DFT results

* rhombohedral Al4InNP4 (space group No. 160): DFT-r2SCAN lattice constant a 3.784 Å, lattice constant c 46.69 Å, density 3.104 g/cm³, mean distance to the nearest neighbour 2.248 Å
* monoclinic Zn2Ag2F7 (space group No. 12): DFT-PBEsol lattice constant a 6.849 Å, lattice constant b 9.061 Å, lattice constant c 5.586 Å, density 4.606 g/cm³, mean distance to the nearest neighbour 1.982 Å, β of the conventional cell 94.14 °